TiNbO4 (I-4m2), on the lattice of TiVO4; r2SCAN meta-GGA; density of states within about 0.2 eV of the Fermi level 0.644 states/eV per atom
Mo₂WIr₃AlGe₂ (Pm); r2SCAN+rVV10; density of states within about 0.2 eV of the Fermi level 0.887 states/eV per atom
MgCd₃O₄ (Pmmm), (001) plane strained biaxially by -1.5%; AM05; density of states within about 0.2 eV of the Fermi level 0.068 states/eV per atom; energy relative to the unstrained cell 4.468 meV/atom; mean in-plane stress, positive in tension -3.879 GPa
Pd₄CuIn₅ (P3m1), (0001) plane strained biaxially by -2%; DFT (PBEsol); density of states within about 0.2 eV of the Fermi level 0.404 states/eV per atom; energy relative to the unstrained cell 3.476 meV/atom; mean in-plane stress, positive in tension -1.770 GPa
TaTiMoPd (P4mm), +1.5% shear, axes [100] and [001]; DFT (PBEsol); density of states within about 0.2 eV of the Fermi level 0.778 states/eV per atom; mean Fermi velocity 3.482 10⁵ m/s; energy relative to the unstrained cell 0.687 meV/atom; shear stress 0.921 GPa
TiVAs (P-62m); MS-B86bl; density of states within about 0.2 eV of the Fermi level 0.330 states/eV per atom; spin polarisation near the Fermi level -19.24 %; largest spin moment on one atom 1.431 μB
AlNi (C2/m), (001) plane strained biaxially by -1.5%; DFT (PBEsol); density of states within about 0.2 eV of the Fermi level 0.382 states/eV per atom; energy relative to the unstrained cell 5.683 meV/atom; mean in-plane stress, positive in tension -4.741 GPa
Fe₃CoPt₂ (P2/m), (010) plane strained biaxially by -3.6%; DFT (PBEsol); density of states within about 0.2 eV of the Fermi level 0.586 states/eV per atom; spin polarisation near the Fermi level -40.58 %; largest spin moment on one atom 2.765 μB; mean in-plane stress, positive in tension -14.34 GPa
CrNi₂Rh (P4/mmm); PBEsol+SOC; density of states within about 0.2 eV of the Fermi level 1.302 states/eV per atom; largest spin moment on one atom 1.967 μB; largest orbital moment on one atom, in size 0.026 μB
CoAuSn2 (P-3m1); vdW-DF; density of states within about 0.2 eV of the Fermi level 0.713 states/eV per atom; mean Fermi velocity 5.080 10⁵ m/s; shear modulus (Hill average) 32.14 GPa; Young's modulus (Hill average) 85.40 GPa; elastic constant C11 120.2 GPa; elastic constant C12 66.14 GPa
W₂Ir₃Pt₃ (P-6m2); MS0; density of states within about 0.2 eV of the Fermi level 0.913 states/eV per atom
NpFe2Si2 (I4/mmm); LDA (VWN); density of states within about 0.2 eV of the Fermi level 2.333 states/eV per atom; spin polarisation near the Fermi level 72.02 %; largest spin moment on one atom 3.013 μB
Pd₂Sn₃ (P6₃/mmc), (10-10) plane strained biaxially by -3%; DFT (PBEsol); density of states within about 0.2 eV of the Fermi level 0.316 states/eV per atom; energy relative to the unstrained cell 15.68 meV/atom; mean in-plane stress, positive in tension -3.783 GPa
NbSn2S3Se3 (R3); optB88-vdW; density of states within about 0.2 eV of the Fermi level 0.239 states/eV per atom
Mg4ScSe5 (I4/mmm); r2SCAN meta-GGA; density of states within about 0.2 eV of the Fermi level 0.233 states/eV per atom
TiC (P-6m2), at the lattice parameters of WC; r2SCAN meta-GGA; density of states within about 0.2 eV of the Fermi level 0.181 states/eV per atom; mean Fermi velocity 2.859 10⁵ m/s
LuIn₄ (P2₁/m); HSEsol; density of states within about 0.2 eV of the Fermi level 0.384 states/eV per atom
MgNb2C (R3m); DFT (PBEsol); density of states within about 0.2 eV of the Fermi level 0.558 states/eV per atom; mean Fermi velocity 2.582 10⁵ m/s; shear modulus (Hill average) 73.32 GPa; Young's modulus (Hill average) 184.9 GPa; elastic constant C11 253.3 GPa; elastic constant C12 103.5 GPa
HfTa3 (Fm-3m); DFT (PBEsol); density of states within about 0.2 eV of the Fermi level 1.543 states/eV per atom; mean Fermi velocity 4.778 10⁵ m/s
Ga₂S₂Te (Immm); WC; density of states within about 0.2 eV of the Fermi level 0.268 states/eV per atom
YIr2Si2 (P4/nmm); DFT (PBEsol); density of states within about 0.2 eV of the Fermi level 0.499 states/eV per atom
WBi₂ (I4/mcm); DFT (PBEsol); density of states within about 0.2 eV of the Fermi level 0.652 states/eV per atom
ZrMoSi (P-62m); optPBE-vdW; density of states within about 0.2 eV of the Fermi level 1.096 states/eV per atom
Ta₃Mo₅ (Imm2), 2 GPa; optB88-vdW; density of states within about 0.2 eV of the Fermi level 0.489 states/eV per atom
CaPb₃ (Pm-3m), (001) plane strained biaxially by -3%; r2SCAN meta-GGA (remark: doubtful); density of states within about 0.2 eV of the Fermi level 0.432 states/eV per atom; mean Fermi velocity 5.747 10⁵ m/s
Mn₄PtPdNi₂ (Cmmm), 10 GPa; DFT (PBEsol); density of states within about 0.2 eV of the Fermi level 1.321 states/eV per atom; spin polarisation near the Fermi level 36.99 %; largest spin moment on one atom 1.627 μB
Ca₃CuN₂O (P4/mmm), ε = +3% along [001], all other strain components zero; PBEsol+U; density of states within about 0.2 eV of the Fermi level 0.530 states/eV per atom
Pt6AgAu (P4/mmm), -1.5% biaxial strain in the (001) plane; WC; density of states within about 0.2 eV of the Fermi level 0.952 states/eV per atom
Bi₂GeN (P6₃/mmc), at the lattice parameters of Sc₂GeN; OFR2; density of states within about 0.2 eV of the Fermi level 0.409 states/eV per atom
MnFe₃Ga₄ (P4/mmm); DFT (PBEsol); density of states within about 0.2 eV of the Fermi level 0.956 states/eV per atom; spin polarisation near the Fermi level -64.90 %; shear modulus (Hill average) 85.86 GPa; Young's modulus (Hill average) 223.0 GPa; elastic constant C11 251.7 GPa; elastic constant C12 149.4 GPa
Si₄GeSn₃ (P3m1), (0001) plane strained biaxially by +1.6%; r2SCAN+D3(BJ); density of states within about 0.2 eV of the Fermi level 0.026 states/eV per atom; energy relative to the unstrained cell 6.160 meV/atom; mean in-plane stress, positive in tension 2.357 GPa
MgTiCdGa (Pmmm), -1.5% biaxial strain in the (010) plane, other dimensions held; DFT-LDA; density of states within about 0.2 eV of the Fermi level 0.453 states/eV per atom; mean Fermi velocity 4.358 10⁵ m/s; energy relative to the unstrained cell 5.592 meV/atom; mean in-plane stress, positive in tension -3.713 GPa